[PBEsol] Cu3Ir surface alloy on Cu(111), confined to the top layer (remark: the added element's arrangement is assumed): work function = 5.24 eV
[r2SCAN+rVV10//rev-vdW-DF2] Si-terminated PtSi(011) slab (axes b < a < c) carrying adsorbed CCC (remark: the same calculation in rev-vdW-DF2 missed its lab check; the surface itself rearranges): formation energy (against CH4(g) and H2(g)) = 7.09 eV
[ωB97M-V/SMD//B3LYP-D4 with no outer waters] [Nb(O2)3(H2O)]− in water, roughly capped octahedral, singlet, ligand bound by 6 O; ligand, in any protonation state: peroxide: lowest Wiberg bond order from Nb to the ligand's O = 0.65, highest Wiberg bond order from Nb to the ligand's O = 0.79, Wiberg bond order from Nb to water = 0.30
[rev-vdW-DF2//r2SCAN+rVV10] α-cristobalite SiO2(101) with 4.9 single silanols per nm², after adsorbing 1.2 HF per nm², reaction HF(g) → HF(surface, split or whole), 1.63 nm² cell (remark: not checked against measurements): mean reaction energy (from zero up to this coverage) = -0.97 eV, mean reaction energy (from 0.6 per nm² up to this coverage) = -0.99 eV
[r2SCAN+rVV10] unsupported (001) nanosheet comprising 3 cationic layers of t-Hf0.5Zr0.5O2 (P42/nmc), indexed on a 3.6 × 3.6 × 5.2 Å cell, Hf and Zr in alternate planes, bare (remark: not checked against measurements): spacing between cation layers 1 and 2 (counted from the surface, mean of both faces) = 2.647 Å
[LC-ωPBE-D3(BJ)/SMD//B3LYP-D4] HCl-induced Sn–O bond scission in Sn(OH)3-OSi(OH)3 (a cluster representing tin silicate) in water, 3 further explicit waters, etchant at 1 mol/L, its parts already together, a path on which the metal first binds the new group (remark: this method missed its lab check; the metal has fewer neighbors than in many solids, so may react far more easily than its film; the metal may hold too few waters; ωB97M-V's barriers on metals are below measured ones; forms with a further bridge, which can be much lower, were left out): Gibbs energy barrier at 25 °C (largest rise from the reactants or any minimum reached first) = 50.1 kJ/mol, log10 of the Eyring rate per bond in s⁻¹ (25 °C, 1 mol/L of preassociated etchant) = 4.0
[HSE06 on r2SCAN geometries] amorphous InGaZnO4 (cooled at 3 K/ps), In atom (bonded to 6 O; 3.96 Å from the defect) at interstitial H (charge -1; as H on metal; nearest metals Ga at 1.6 Å, Zn at 1.8 Å, Zn at 2.5 Å, Ga at 2.6 Å and Zn at 2.7 Å) (remark: such values missed their lab check, which had only other elements; a learned potential made the glass; usually not the lowest form at this charge): quadrupole coupling C_Q of ¹¹⁵In = -467 MHz
[rev-vdW-DF2//r2SCAN+rVV10] (111) CdF2, reaction Cd(hfac)* + F* + Hhfac(g) → Cd(hfac)2* + HF(g) at a top Cd atom (originally bonded to 7 F), 1.50 nm² cell (remark: not checked against measurements): reaction energy of the ligand's uptake = 0.03 eV
[rev-vdW-DF2//r2SCAN+rVV10] amorphous Al2O3 (7.2 F nm⁻²), ligand transfer F* + HCl → Cl* + HF, which hands Cl to a top Al atom (originally bonded to 2 O and 2 F), 1.11 nm² cell (remark: r2SCAN+rVV10 missed its lab check on barriers; a lower path may exist; one patch of a glass that a learned potential made; the barrier may be largely the molecule's release from another site; the surface is metastable, as it has a lower form): activation barrier (from the adsorbed state) = 0.71 eV, transition-state energy (relative to the separated reactants) = 0.17 eV, reverse barrier (from the adsorbed products) = 0.32 eV, overall barrier (largest rise from any state to a later one, desorption included) = 0.78 eV
[a mean-field microkinetic model on rev-vdW-DF2 (worse than guessing on published processes)] thermal ALD of Al3Sc on Al/Sc-terminated Al3Sc(111) from Sc(MeCp)3, then Al(CH3CH(CH2)CH3)3, doses: 10 Pa for 2 s then 100 Pa for 10 s, with 5 s purges (remark: this model missed its lab check; growth from the precursor alone may be false; the precursor already loosens a ligand as it lands; the model has no sink for the precursor's carbon, so any that stays limits growth; no growth of Al3Sc, with solid C favoured; that may be false, as this functional puts deposition too far uphill): net Al growth per cycle (400 °C) = 0.00 atoms/nm², net Sc growth per cycle (400 °C) = 0.00 atoms/nm²
[r2SCAN+rVV10] one He atom on free-standing monolayer 1H-MoS2 with two S vacancies, one in each face and as close as they can be (remark: r2SCAN+rVV10 missed its lab check on the few such cases measured; bonds of the sheet break open): energy relative to the free gas (at the transition state for passing through) = 4.02 eV, barrier to pass through the sheet from its physisorption well = 4.04 eV
[transition-state theory on rev-vdW-DF2//r2SCAN+rVV10] amorphous TiO2 with 4.1 OH per nm², reaction O-H* + MoCl5 → O-MoCl4* + HCl at a full inhibitor layer of 3-hexyne (bound by hexyne + H* → C6H11*; 2.7 per nm²), less one molecule per cell,, 1.46 nm² cell, gas at 10 Pa (remark: not checked against measurements; an unconfirmed saddle; its electronic state is in doubt; one patch of a glass that a learned potential made; with estimated vibrations): Arrhenius activation energy of the reaction from the adsorbed state (400 °C) = 1.09 eV, log10 of the rate constant of the reaction from the adsorbed state in s⁻¹ (400 °C) = 5.1, log10 of the reverse rate constant in s⁻¹ (400 °C) = 11.0, log10 of the reaction probability per collision (400 °C) = -3.4
[RPBE//PBE0-D3(BJ)] the gas-phase reaction Ir(acac)(cod) → Ir(cod) + acac, acac: acetylacetonate, cod: 1,5-cyclooctadiene (remark: not checked against measurements): reaction enthalpy at 298 K = 402.9 kJ/mol
[LAK on r2SCAN geometries] InAs (F-43m) with Te on 1.56% of the As sites (2.8×10²⁰ cm⁻³), periodic array of neutral dopants, at the undoped r2SCAN+rVV10 lattice, no spin-orbit coupling (remark: not checked against measurements; the sampled k-points may miss some valleys): Fermi level above the conduction band edge = 1.062 eV
[B2GP-PLYP-D3(BJ)//ωB97X-D3(BJ)] gas-phase dissociation Ge(OH)(acac) → Ge(acac) + OH, acac: acetylacetonato (remark: not checked against measurements): bond dissociation energy at 0 K = 4.46 eV
[LDA] wurtzite GaN containing 8.33 at.% scandium relative to total cations, (0001) film at -3% biaxial strain, one quasi-random Ga44Sc4N48 cell (remark: not checked against measurements): lattice constant a = 3.085 Å, lattice constant c = 5.248 Å
[rev-vdW-DF2] Ta(CH3O)2(NH) adsorbed on the N termination of epsilon-TaN(10-11): net Bader charge on the adsorbate = -0.42 e, work function change on adsorption (one adsorbate per 1.12 nm²) = -0.90 eV, highest harmonic wavenumber of the adsorbate = 3295 cm-1
[r2SCAN+rVV10] bare W(110) surface, reaction Mo(CO)6 → Mo(CO)5* + CO* at a full inhibitor layer of octylphosphonic acid (bound by OctPO3H2 → PC8H18O3* + ½ H2; 5.4 per nm²), less one molecule per cell,, 1.48 nm² cell (remark: not checked against measurements; the inhibitors move aside, over an unknown barrier; the reference layer relaxed to a lower form; the top may be a constrained point on the way into the layer): transition-state energy (relative to the separated reactants) = 3.67 eV, shift of the transition-state energy by the inhibitor (inhibited less uninhibited surface, each at its best site) = 9.27 eV
[HSE06] Pca2₁ HfO2 with 9.38% Mn on cation sites, compensated by vacancies on 4.69% of O sites, stress-free, one quasi-random Hf29Mn3O61 cell (remark: not checked against measurements; the polar phase is strongly distorted): lattice constant a = 5.194 Å, lattice constant b = 5.058 Å, lattice constant c = 5.082 Å
[ωB97M-V//ωB97X-D3(BJ)] gaseous [NbCl5]2, name: niobium pentachloride dimer (remark: not checked against measurements): vertical ionization energy = 11.00 eV, adiabatic ionization energy = 9.76 eV, vertical electron affinity = 3.48 eV, adiabatic electron affinity = 3.96 eV, anion vertical detachment energy = 4.25 eV
[CCSD(T)//ωB97X-D3(BJ)] dissociative (e,2e) reaction of gas-phase SiF2(OH)2 leading to neutral SiF(OH)2 and the F⁺ ion (remark: not checked against measurements): thermochemical threshold energy at 0 K = 24.43 eV
[transition-state theory on optB88-vdW//r2SCAN+rVV10] amorphous HfO2 with 6.7 OH per 100 Å² of surface, reaction O-H* + hexyne → O-(hexyne·H)* (hexyne = 3-hexyne), 1.19 nm² cell, gas at 10 Pa (remark: r2SCAN+rVV10 missed its lab check on sticking probabilities; a lower path may exist; one patch of a glass that a learned potential made): Arrhenius activation energy of the reaction from the adsorbed state (250 °C) = 1.66 eV, log10 of the rate constant of the reaction from the adsorbed state in s⁻¹ (250 °C) = -5.2, log10 of the reverse rate constant in s⁻¹ (250 °C) = -11.9, log10 of the reaction probability per collision (250 °C) = -13.5
[ωB97X-D3(BJ)] TiBr4 + CH3CH(CH3)OH → Ti(CH3CH(CH3)O)Br3 + HBr (protonolysis, gas phase): activation entropy at 298 K and 1 bar (from separated reactants, singlet path) = -165.4 J/(mol K), zero-point contribution to the activation enthalpy (from separated reactants, singlet path) = -12.5 kJ/mol
[r2SCAN] 4H-SiC, V_{C}–V_{C} pair, 4H polytype, charge +2, on the C site with 4 Si at 1.89 Å and the C site with 4 Si at 1.88 to 1.90 Å (remark: the vacancy's electrons may be shared out unevenly): Bader charge of Si (one atom 3.3 Å from the defect's centre) = 2.06 e, Bader charge of C (mean over 2 atoms 3.4 Å from the defect's centre) = -2.69 e, Bader charge of C (mean over 4 atoms 4.0 Å from the defect's centre) = -2.69 e, Bader charge of C (one atom 4.5 Å from the defect's centre) = -2.67 e
[ωB97M-V/C-PCM//B3LYP-D4] reaction Si(OSiH3)2F-OSiH3 + HF + H3PO4 (aq, Si-O cleavage, SiO2 cluster model), 3 further explicit waters, etchant at 1 mol/L, its parts already together, an alternative to the lowest path found, associative path (remark: this method missed its lab check): Gibbs energy barrier at 25 °C (largest rise from the reactants or any minimum reached first) = 71.3 kJ/mol
[scalar-relativistic LDA] an isolated pair of neutral B and Ni atoms, lowest electronic state found, head-on collision, by centre-of-mass energy (remark: not checked against measurements): distance of closest approach (at 1 eV) = 1.171 Å, distance of closest approach (at 3 eV) = 1.125 Å, distance of closest approach (at 10 eV) = 1.015 Å, distance of closest approach (at 30 eV) = 0.861 Å, distance of closest approach (at 100 eV) = 0.672 Å, distance of closest approach (at 300 eV) = 0.4993 Å
[PBE0-D3(BJ) on r2SCAN+rVV10 geometries] OSG network (SiCOH) of composition Si30C10O55H30 with a third as many CH3 groups as silicon atoms, one Xe atom, at one cell's lowest site, centred 3.25 Å from the nearest atom of the undisturbed glass, closest contact Xe to H 3.30 Å (remark: not checked against measurements; the glass is a bond-switching model): solution energy (from the free gas, negative if bound) = -0.39 eV
[PBE0-D3(BJ)//ωB97X-D3(BJ)] gas-phase ligand exchange between MoF5 and Al(CH3)2Cl to form MoClF4 and Al(CH3)2F (remark: not checked against measurements): reaction enthalpy at 298 K = -25.6 kJ/mol
[PBE0-D3(BJ)//ωB97X-D3(BJ)] the gas-phase ion-pair formation e⁻ + InMe2(NHMe) → InMe2⁻ + NHMe⁺ (rearranged) + e⁻ (remark: not checked against measurements): thermochemical threshold energy at 0 K = 7.73 eV
[LAK on r2SCAN geometries] amorphous Ga-Zn oxide (Ga:Zn = 1:1), Zn atom (bonded to 4 O at 1.88 to 2.01 Å), defect-free, quenched sample 2 (remark: such values missed their lab check; a learned potential made the glass): quadrupole coupling C_Q of ⁶⁷Zn = -19.4 MHz
[ωB97M(2) with measured sublimation enthalpies] the reaction MoCp(CO)2(NO)(g) + 2 O3(g) → Mo(s) + 3 CO2(g) + HCN(g) + 3 CO(g) + 2 H2(g) (remark: the same calculation in ωB97M-V missed its lab check): reaction enthalpy at 298 K = -15.17 eV
[r2SCAN with HSE06 band edges] quartz-type GeO2, Na_{i}, with the pure elements as reservoirs (remark: a lower state may be missing; not checked against measurements): formation energy with Fermi level in mid gap = -2.58 eV, most stable charge with Fermi level in mid gap = 1 e